[r2SCAN meta-GGA] cubic MgZrPdAg (F-43m, cubic): interband ε2 (3 eV) = 10, interband ε2 (5 eV) = 8.7
[r2SCAN meta-GGA] tetragonal CaMn4Al8 (I4/mmm, tetragonal): resistivity times mean free path along worst axis = 40.2 ×10⁻¹⁶ Ω m²